Computed values

AgIn3P2Te2 (#115)
functional: r²SCAN+rVV10
energy separation ΔE to the next valence band: 0.00 eV

BaGeTe3 (#12)
functional: r²SCAN+rVV10
energy separation ΔE to the next valence band: 0.25 eV

(NH3OH)2SiF6·2H2O (#15)
functional: r²SCAN+rVV10
energy separation ΔE to the next valence band: 0.00 eV

HgMoO4 (#15)
functional: r2SCAN
energy separation ΔE to the next valence band: 0.00 eV

Na3AcSb2Se6 (#12)
functional: r²SCAN+rVV10
energy separation ΔE to the next valence band: 0.11 eV

K2SBr6 (#225)
functional: r²SCAN+rVV10
energy separation ΔE to the next valence band: 0.00 eV

KMoO2(AsO4) (Pnma)
functional: r2SCAN
energy separation ΔE to the next valence band: 0.00 eV

NaTlZrCl6 (#163)
functional: r²SCAN+rVV10
energy separation ΔE to the next valence band: 0.43 eV